Computed values

wurtzite zinc oxide (P6_3mc, No. 186), nitrogen dopant on an oxygen site, charge state 0, 1 unpaired electron, defect density 1e20 cm⁻³, isotropic average
functional: PBEsol (partly with r²SCAN force constants) + T-matrix and Boltzmann transport
remark: the same calculation in r2SCAN missed its lab check; leaves out scattering by the defect's spin or reorientation; the change in the bonds probably reaches beyond the atoms calculated; sensitive to a small gap between the defect's levels
κ_lat(200 K): 67.0 W/m-K
κ_lat(400 K): 29.5 W/m-K
κ_lat(600 K): 17.9 W/m-K

4H-silicon carbide, zinc dopant on a silicon site, 4H polytype, Si(h) site, q = -1, 1 unpaired electron, no phonon-carrier scattering, defect concentration 1×10²⁰ cm⁻³, directionally averaged
functional: r²SCAN + T-matrix and Boltzmann transport
remark: this method missed its lab check on dopants that give free carriers; the defect's scattering is probably a little low; leaves out scattering by the defect's spin or reorientation; rough, as its electronic state depends on the k-points
κ_lat(200 K): 305 W/m-K
κ_lat(400 K): 132 W/m-K
κ_lat(600 K): 90.1 W/m-K

zinc-blende aluminum arsenide (F-43m, No. 216), chromium dopant on an aluminum site, defect conc. 1E20/cm3, q = -1, 4 unpaired e⁻, excl. free-carrier scattering
functional: PBEsol (partly with r²SCAN force constants) + T-matrix and Boltzmann transport
remark: the same calculation in r2SCAN missed its lab check on dopants that give free carriers; the defect's scattering is probably a little low; leaves out scattering by the defect's spin or reorientation; from a small supercell, whose images affect the defect strongly; sensitive to a small gap between the defect's levels
κ_lat(200 K): 25.9 W/m-K
κ_lat(400 K): 16.5 W/m-K
κ_lat(600 K): 12.2 W/m-K